The (100) surface of HgS (space group Pmn21) (9.6 Å film) was studied in r2SCAN, where its absorbed-to-incident intensity ratio I<sub>abs</sub>/I<sub>0</sub> at 589 nm (free-standing film) equals 4.494 % and its absorbed-to-incident intensity ratio I<sub>abs</sub>/I<sub>0</sub> at 193 nm (free-standing film) equals 11.51 %.
Within rev-vdW-DF2, a 2D sheet of BSe (space group R-3m) (2 layers) is found to have an absorbed-to-incident intensity ratio I<sub>abs</sub>/I<sub>0</sub> at 589 nm (free-standing film) of 0.000 % and an absorbed-to-incident intensity ratio I<sub>abs</sub>/I<sub>0</sub> at 193 nm (free-standing film) of 37.96 %.
Within MS-B86bl, a sheet of WReS2Se2 (space group Cm) (2 layers) is found to have an absorbed-to-incident intensity ratio I<sub>abs</sub>/I<sub>0</sub> at 589 nm (free-standing film) of 9.056 % and an absorbed-to-incident intensity ratio I<sub>abs</sub>/I<sub>0</sub> at 193 nm (free-standing film) of 25.93 %.
Within HSE06, a (001)-oriented LiCaSb surface (space group Pnma) (4.1 Å film) is found to have an absorbed-to-incident intensity ratio I<sub>abs</sub>/I<sub>0</sub> at 589 nm (free-standing film) of 0.753 % and an absorbed-to-incident intensity ratio I<sub>abs</sub>/I<sub>0</sub> at 193 nm (free-standing film) of 6.575 %.
Within HSE06, a (010)-oriented Zn<sub>2</sub>HfO<sub>4</sub> surface (space group Pbam) (14.4 Å film) is found to have an absorbed-to-incident intensity ratio I<sub>abs</sub>/I<sub>0</sub> at 589 nm (free-standing film) of 0.000 % and an absorbed-to-incident intensity ratio I<sub>abs</sub>/I<sub>0</sub> at 193 nm (free-standing film) of 7.651 %.
Within HSE06, a (001)-oriented NaCl-type KBr surface (13.1 Å film) is found to have an absorbed-to-incident intensity ratio I<sub>abs</sub>/I<sub>0</sub> at 589 nm (free-standing film) of 0.000 % and an absorbed-to-incident intensity ratio I<sub>abs</sub>/I<sub>0</sub> at 193 nm (free-standing film) of 2.695 %.
Within HSE06+D3(BJ), a 2D sheet of PtS<sub>2</sub> (space group P6<sub>3</sub>mc) (1 layer) is found to have an absorbed-to-incident intensity ratio I<sub>abs</sub>/I<sub>0</sub> at 589 nm (free-standing film) of 0.000 % and an absorbed-to-incident intensity ratio I<sub>abs</sub>/I<sub>0</sub> at 193 nm (free-standing film) of 5.126 %.
The (010) surface of CsH2I (space group Pmmn) (11.1 Å film) was studied in HSE06, where its absorbed-to-incident intensity ratio I<sub>abs</sub>/I<sub>0</sub> at 589 nm (free-standing film) equals 0.000 % and its absorbed-to-incident intensity ratio I<sub>abs</sub>/I<sub>0</sub> at 193 nm (free-standing film) equals 11.69 %.